{"compound": "CaAl2GeO6", "space_group": "R-3, No. 148", "method": "r2SCAN shifted to the HSE06 gap", "refractive index at 589 nm (across c)": 1.71, "refractive index at 589 nm (along c)": 1.70}
{"compound": "La2MgRuO6", "space_group": "R-3, No. 148", "method": "r2SCAN shifted to the HSE06 gap", "refractive index at 589 nm (across c)": 4.18, "refractive index at 589 nm (along c)": 4.64}
{"compound": "Pb2(IO3)(PO4)", "space_group": "P21/c, No. 14", "method": "r2SCAN shifted to the HSE06 gap", "refractive index at 589 nm (along b)": 2.05, "refractive index at 589 nm (at 42° from c)": 2.08, "refractive index at 589 nm (at 25° from a)": 2.13}
{"compound": "FeVO4", "space_group": "I-4", "method": "r2SCAN+U shifted to the HSE06 gap", "refractive index at 589 nm (across c)": 1.86, "refractive index at 589 nm (along c)": 1.88}